Calculated properties

crystal & symmetry & system & functional & remark & magnetic moment [μ_B/atom] & experiment \\
\hline
Fe$_{4}$Co$_{3}$ & No. 166 & at 2.5 GPa & PBE & - & 2.15 & - \\
La$_{2}$NiO$_{4}$ & No. 69 & +6.75% shear strain between [001] and [110] & r2SCAN & - & 0.00 & - \\
MoMnO$_{4}$ & No. 65 & - & RPBE & - & 0.71 & - \\
CoAl & No. 221 & on the lattice of RhAl & PBEsol & doubtful & 0.00 & - \\
Zr$_{2}$Ni$_{2}$ZnGe & No. 38 & +2% uniaxial strain along [010] & PBEsol & - & 0.00 & - \\
BaSrIrO$_{4}$ & No. 107 & - & PBEsol & doubtful & 0.03 & - \\
ZrFe6Ge6 & P6/mmm & - & SCAN & - & 1.10 & - \\
TiAu & Pm-3m & on the lattice of TiFe & TPSS & - & 0.00 & - \\
GdCuSn & P63mc & - & PBEsol & - & 2.37 & - \\
Cr$_{5}$CuGe$_{3}$ & No. 193 & - & PBE & - & 0.78 & - \\
NiCoAl & No. 216 & -2.25% biaxial strain in the (001) plane & PBE & doubtful & 0.43 & - \\
CuBr$_{2}$ & - & 2D sheet & MS2 & - & 0.33 & - \\
MnO$_{2}$ & No. 227 & spins alternating (001) planes & PBEsol & - & 0.00 & - \\
CoNi3 & P4/mmm & - & rSCAN & - & 0.97 & Co0.25Ni0.75 (alloy, Fm-3m): saturation moment per atom 0.89 μB \\
CrNbF6 & I4/mmm & +1.5% biaxial strain in the (001) plane & r2SCAN & - & 0.38 & - \\
PrBiSe$_{2}$Cl$_{2}$ & No. 99 & on the lattice of PrBiTe2Cl2 & HSE06 & - & 0.33 & - \\